Simulation summary

Crystal; Space group; Functional; Calculated band gap [eV]
L12 Pd3Pt; Pm-3m; hybrid DFT (HSE06); 0.0